Calculated properties

At the r²SCAN level, a (0001)-oriented KCu4Sn2 surface (R-3m, #166) shows a vacuum work function of 1.3 eV.

According to LDA, B incorporated in Si(001) at ε = +1% under As exposure with Δμ(As) = −0.08 eV has a surface free energy γs of 0.519 J m-2, a clearing chemical potential of -0.913 eV, an average surface stress τ_avg of 1.95 N/m, a phase-boundary distance of 0.83 eV and a segregation energy E_seg of 0.543 eV.